Ti2GaGeC (space group Pnma), (100) surface; DFT (r2SCAN); work function 4.68 eV
Li₂C₂ (space group Immm); r²SCAN+rVV10; shear modulus 31 GPa; Young's modulus 75 GPa
Ca₄PrTb₃Al₄Te₁₆ (space group P1), (011) surface plane; r²SCAN+rVV10; surface energy 0.55 J/m²
CdZn₂Be₂S₅ (space group P2₁); r²SCAN+rVV10; density 3.87 g/cm³; energy above competing phases 24 meV/atom; cohesive energy 3.79 eV/atom